Calculated properties

According to r2SCAN, Rb2SbSeCl5 (I4mm, No. 107) (+2.25% shear strain between [110] and [001]) has an energy relative to the unstrained cell of 0.414 meV/atom and a shear stress of 0.195 GPa. At the r2SCAN level, CdSnAsSb (Cc) (+1% uniaxial strain along [001]) shows an energy relative to the unstrained cell of 0.558 meV/atom and a uniaxial stress, positive in tension of 0.619 GPa.